{"formula": "WOCl4 over Ru(0001) partly covered by a (2×2) O adlayer of one-quarter monolayer in hcp threefold hollows", "case": "coverage 0.99 per nm², intact", "xc": "vdW-DF2", "remark": "not checked against measurements; at best metastable, as a reacted form is lower in r2SCAN+rVV10", "adsorption energy (negative if bound) [eV]": -1.69}
{"formula": "AlHMe2 adsorbed on α-cristobalite SiO2(101) with 2.4 OSiMe3 and 2.4 OH per nm²", "case": "coverage 0.61 per nm², intact", "xc": "rev-vdW-DF2//r²SCAN+rVV10", "remark": "not checked against measurements; distant slab atoms move, so it may depend on the cell's size; one of several forms of this termination; counts from the monomer, though the vapour can be largely dimers", "adsorption energy (negative if bound) [eV]": -0.99}